Simulation summary

DFT-r2SCAN predicts that intermetallic IrCo2Ga (F-43m) has a density of states N(E) averaged over approximately EF ± 0.4 eV of 0.721 states/eV per atom, a degree of spin polarisation around EF of -60.73 % and a largest on-site spin moment of 1.979 μ_B.

r2SCAN+rVV10 predicts that As substituting for Si (site 4 of 11) in Si11C (P3m1) (9.09% As) has a density of states N(E) averaged over approximately EF ± 0.4 eV of 0.264 states/eV per atom.

DFT-PBEsol predicts that a neutral Zn interstitial in Sr3Zn8Ga3 (P-1) (28-atom cell) has a density of states N(E) averaged over approximately EF ± 0.4 eV of 0.398 states/eV per atom.

DFT (LDA) predicts that intermetallic Mg5Zn (R32) (remark: doubtful) has a density of states N(E) averaged over approximately EF ± 0.4 eV of 0.339 states/eV per atom.

DFT (LDA) gives Au-site Ag (site 4 of 5) in intermetallic MgAu14Cu (P4/mmm) (1 in 28) a density of states N(E) averaged over approximately EF ± 0.4 eV of 0.291 states/eV per atom.

DFT-r2SCAN predicts that Rh2NiInC (rhodium nickel indium carbide) (P4/mmm) has a density of states N(E) averaged over approximately EF ± 0.4 eV of 0.557 states/eV per atom, an isotropic shear modulus μ (Hill approximation) of 61.95 GPa, an isotropic Young's modulus in the Voigt–Reuss–Hill (VRH) scheme of 170.1 GPa, an elastic tensor component C11 of 357.7 GPa, an elastic tensor component C12 of 173.2 GPa and an elastic tensor component C13 of 160.7 GPa.

DFT-r2SCAN gives intermetallic Ta2VFe3 (P63/mmc) (remark: doubtful) a density of states N(E) averaged over approximately EF ± 0.4 eV of 0.801 states/eV per atom, a degree of spin polarisation around EF of 21.57 % and a largest on-site spin moment of 2.316 μ_B.

BEEF-vdW predicts that C-site Si (next to 3 Nb and 3 Zr) in ZrNb3C4 (zirconium niobium carbide) (R-3m) (1 in 16) has a density of states N(E) averaged over approximately EF ± 0.4 eV of 0.350 states/eV per atom.